Calculated properties

1. Ta2Nb2VN5 in C2/m, at 6 GPa: GGA-PBEsol atomic volume 10 Å³/atom
2. PbSnSTe in C2/m, under uniaxial strain of -0.5% in the [010] direction: PET-MAD-S 1.6 (machine-learned potential) atomic volume 30 Å³/atom